First-principles data

PBEsol on HSE06 geometries run on SiO2-covered Si(001) strained by 1.5% in biaxial compression, O dangling bond (backed by one Si) (charge -1; 5.4 Å into the amorphous SiO2 from the interface; nearest its centre are O at 0.0 Å, Si at 1.5 Å and O at 2.7 Å) in a stack (remark: atoms' shifts narrowly missed their lab check; one small model of the interface) finished: initial-state O 1s binding-energy shift caused by the defect (one atom 0.0 Å from the defect's centre) = -4.11 eV, initial-state Si 2p binding-energy shift caused by the defect (one atom 1.5 Å from the defect's centre) = -2.52 eV, initial-state O 1s binding-energy shift caused by the defect (mean over 2 atoms 2.7 Å from the defect's centre, the lower in value of 2 sorts there) = -1.47 eV, initial-state O 1s binding-energy shift caused by the defect (one atom 2.7 Å from the defect's centre, the higher in value of 2 sorts there) = -1.37 eV, initial-state O 1s binding-energy shift caused by the defect (one atom 3.1 Å from the defect's centre) = -1.17 eV, initial-state O 1s binding-energy shift caused by the defect (one atom 3.2 Å from the defect's centre, the lower in value of 2 sorts there) = -0.99 eV
PBEsol on r²SCAN geometries run on amorphous SiO2 capacitor with Mo(110) electrodes and 1.8 excess O atoms per nm², La on Mo's site (1.6 Å into the amorphous SiO2 from the electrode's outer plane; nearest its centre are La at 0.0 Å, O at 2.2 Å and O at 2.5 Å) in a stack (remark: atoms' shifts narrowly missed their lab check; one small model of the interface; the stack has a lower, rebuilt form; includes a wider rearrangement of the stack; atoms move off their sites) finished: initial-state O 1s binding-energy shift caused by the defect (one atom 3.5 Å from the defect's centre) = 0.47 eV, initial-state Mo 3d binding-energy shift caused by the defect (mean over 2 atoms 3.6 Å from the defect's centre) = -0.04 eV, initial-state O 1s binding-energy shift caused by the defect (one atom 3.6 Å from the defect's centre) = 0.11 eV
PBEsol on HSE06 geometries run on amorphous Al2O3 on an amorphous InGaZn4O7 substrate, N on O's site with added H (charge +3; spin moment 1 μB; 5.8 Å into the amorphous InGaZn4O7 from the interface; nearest its centre are H at 1.7 Å, N at 1.7 Å and In at 1.7 Å) in a stack (remark: atoms' shifts narrowly missed their lab check; one small model of the interface; includes a wider rearrangement of the stack; atoms move off their sites) finished: initial-state O 1s binding-energy shift caused by the defect (one atom 3.8 Å from the defect's centre) = 0.49 eV, initial-state Zn 2p binding-energy shift caused by the defect (one atom 4.0 Å from the defect's centre) = 0.24 eV, initial-state O 1s binding-energy shift caused by the defect (one atom 4.0 Å from the defect's centre) = 0.67 eV, initial-state In 3d binding-energy shift caused by the defect (one atom 4.2 Å from the defect's centre) = 0.46 eV, initial-state Zn 2p binding-energy shift caused by the defect (one atom 4.3 Å from the defect's centre) = 0.94 eV
PBEsol on HSE06 geometries run on HfO2/SiO2 bilayer on (001)-oriented Si0.5Ge0.5 epitaxially strained to the Si lattice, Si dangling bond (backed by one Ge, one O and one Si) with added Cl (charge 0; 0.2 Å into the Si0.5Ge0.5 from the Si0.5Ge0.5/SiO2 interface at the channel's upper face; nearest its centre are Cl at 1.0 Å, Si at 1.0 Å and O at 2.3 Å) in a stack (remark: atoms' shifts narrowly missed their lab check; one small model of the interface; the alloy is an ordered stand-in) finished: initial-state O 1s binding-energy shift caused by the defect (one atom 3.5 Å from the defect's centre) = 0.00 eV, initial-state Si 2p binding-energy shift caused by the defect (one atom 3.6 Å from the defect's centre) = -0.05 eV, initial-state Si 2p binding-energy shift caused by the defect (one atom 3.7 Å from the defect's centre) = -0.01 eV, initial-state O 1s binding-energy shift caused by the defect (one atom 3.8 Å from the defect's centre) = -0.04 eV, initial-state O 1s binding-energy shift caused by the defect (one atom 3.9 Å from the defect's centre) = -0.04 eV, initial-state Si 2p binding-energy shift caused by the defect (one atom 3.9 Å from the defect's centre, the lower in value of 2 sorts there) = -0.02 eV
PBEsol on HSE06 geometries run on amorphous Al2O3 on an amorphous InGaZnO4 substrate, O vacancy with added S (charge +2; 5.6 Å into the amorphous Al2O3 from the interface; nearest its centre are S at 0.0 Å, O at 1.6 Å and Al at 2.3 Å) in a stack (remark: atoms' shifts narrowly missed their lab check; one small model of the interface; includes a wider rearrangement of the stack) finished: initial-state O 1s binding-energy shift caused by the defect (one atom 3.3 Å from the defect's centre, the 2nd highest in value of 3 sorts there) = 0.71 eV, initial-state O 1s binding-energy shift caused by the defect (one atom 3.3 Å from the defect's centre, the highest in value of 3 sorts there) = 1.02 eV, initial-state Al 2p binding-energy shift caused by the defect (one atom 3.3 Å from the defect's centre) = 0.48 eV
PBEsol on HSE06 geometries run on HfO2/SiO2 on Si(001), interstitial O (charge -2; 3.1 Å into the amorphous SiO2 from the SiO2/HfO2 interface nearest the channel's upper face; nearest its centre are O at 0.0 Å, Si at 1.6 Å and Si at 1.6 Å) in a stack (remark: atoms' shifts narrowly missed their lab check; one small model of the interface; includes a wider rearrangement of the stack; atoms move off their sites) finished: initial-state O 1s binding-energy shift caused by the defect (mean over 2 atoms 2.7 Å from the defect's centre, the higher in value of 2 sorts there) = -0.07 eV, initial-state Si 2p binding-energy shift caused by the defect (one atom 3.7 Å from the defect's centre) = -0.28 eV, initial-state Si 2p binding-energy shift caused by the defect (one atom 3.8 Å from the defect's centre) = 0.04 eV, initial-state O 1s binding-energy shift caused by the defect (one atom 4.1 Å from the defect's centre, the lower in value of 2 sorts there) = -0.30 eV, initial-state O 1s binding-energy shift caused by the defect (one atom 4.1 Å from the defect's centre, the higher in value of 2 sorts there) = -0.11 eV, initial-state O 1s binding-energy shift caused by the defect (one atom 4.2 Å from the defect's centre, the lower in value of 2 sorts there) = -0.35 eV
PBEsol on HSE06 geometries run on amorphous SiO2 on amorphous InGaZnO4 (model 2), O vacancy with added H (charge +3; 0.6 Å into the amorphous InGaZnO4 from the interface; nearest its centre are H at 0.0 Å, O at 1.0 Å and O at 2.0 Å) in a stack (remark: atoms' shifts narrowly missed their lab check; one small model of the interface; includes a wider rearrangement of the stack; atoms move off their sites; the passivant doesn't stay bonded at the defect) finished: initial-state O 1s binding-energy shift caused by the defect (one atom 1.0 Å from the defect's centre) = 2.33 eV, initial-state O 1s binding-energy shift caused by the defect (one atom 2.0 Å from the defect's centre) = 0.73 eV, initial-state Si 2p binding-energy shift caused by the defect (one atom 2.3 Å from the defect's centre) = 1.47 eV, initial-state Zn 2p binding-energy shift caused by the defect (one atom 2.5 Å from the defect's centre) = 1.02 eV, initial-state O 1s binding-energy shift caused by the defect (one atom 2.6 Å from the defect's centre) = 0.82 eV, initial-state Zn 2p binding-energy shift caused by the defect (one atom 2.7 Å from the defect's centre) = 0.50 eV
PBEsol on HSE06 geometries run on HfO2/SiO2 bilayer on (001)-oriented Si0.75Ge0.25 epitaxially strained to the Si lattice, interstitial H (charge +1; 1.4 Å into the amorphous SiO2 from the Si0.75Ge0.25/SiO2 interface at the channel's lower face; nearest its centre are H at 0.0 Å, Si at 1.5 Å and H at 2.4 Å) in a stack (remark: atoms' shifts narrowly missed their lab check; one small model of the interface; the alloy is an ordered stand-in; not converged with the cell's size) finished: initial-state O 1s binding-energy shift caused by the defect (one atom 3.8 Å from the defect's centre, the higher in value of 2 sorts there) = 0.14 eV, initial-state Si 2p binding-energy shift caused by the defect (one atom 3.9 Å from the defect's centre) = -0.04 eV, initial-state Si 2p binding-energy shift caused by the defect (one atom 4.0 Å from the defect's centre) = 0.04 eV